{"formula": "monoclinic K2Na3P3O10", "sg": "C2/c", "xc": "DFT-r2SCAN", "occupation n_3p per K atom": 6.0, "centroid of the occupied K 3p PDOS (E_VBM = 0) [eV]": -11.35, "occupation n_3p per P atom": 1.1, "centroid of the occupied P 3p PDOS (E_VBM = 0) [eV]": -5.05, "occupation n_2p per O atom": 5.1, "centroid of the occupied O 2p PDOS (E_VBM = 0) [eV]": -2.63}
{"formula": "NaOH·H2O", "sg": "Pbca", "xc": "r²SCAN+rVV10", "electron effective mass along [100] [m0]": 0.49, "conduction-band effective mass along c [m0]": 0.49, "me*[010] [m0]": 0.53}
{"formula": "monoclinic NdMoBO6", "sg": "P21/c", "xc": "DFT-r2SCAN", "molybdenum electric field gradient (Vzz) [×10²¹ V/m²]": 10.4, "asymmetry parameter η of the Mo EFG tensor": 0.12, "absolute value of the nuclear quadrupole coupling constant of molybdenum [MHz]": 5.56, "highest ν_NQR(Mo) [MHz]": 1.66, "boron electric field gradient (Vzz) [×10²¹ V/m²]": 2.74, "asymmetry parameter η of the B EFG tensor": 0.49}
{"formula": "orthorhombic MgNi5As3", "sg": "Cmcm", "xc": "DFT-r2SCAN", "interband imaginary permittivity ε″ at 0.5 eV": 73, "interband imaginary permittivity ε″ at 0.75 eV": 50, "interband imaginary permittivity ε″ at 1 eV": 33, "interband imaginary permittivity ε″ at 1.25 eV": 29, "interband imaginary permittivity ε″ at 1.5 eV": 26, "interband imaginary permittivity ε″ at 2 eV": 17}
{"formula": "CuAl2-type dimolybdenum boride", "xc": "DFT-r2SCAN", "unscreened plasma frequency [eV]": 5.78, "Fermi velocity vF (rms) [×10⁵ m/s]": 4.88, "ρ·λ [×10⁻¹⁶ Ω m²]": 7.87, "smallest principal plasma frequency [eV]": 5.54, "Drude plasma energy (maximum over directions) [eV]": 6.22, "best-axis ρλ [×10⁻¹⁶ Ω m²]": 6.57}
{"formula": "orthorhombic La3Ni4", "sg": "Immm", "xc": "DFT-r2SCAN", "average La Bader charge [e]": 1.22, "average Ni Bader charge [e]": -0.92}
{"formula": "cubic PtAlSn", "sg": "F-43m", "xc": "DFT-r2SCAN", "elastic tensor component C11 [GPa]": 178, "elastic tensor component C12 [GPa]": 111, "elastic tensor component C44 [GPa]": 41.3}
{"formula": "monoclinic La4GaPS2", "sg": "P2/m", "xc": "r²SCAN+rVV10", "unscreened plasma frequency [eV]": 2.01, "Fermi velocity vF (rms) [×10⁵ m/s]": 3.67, "ρ·λ [×10⁻¹⁶ Ω m²]": 47.7, "smallest principal plasma frequency [eV]": 1.93, "Drude plasma energy (maximum over directions) [eV]": 2.15, "best-axis ρλ [×10⁻¹⁶ Ω m²]": 43.3}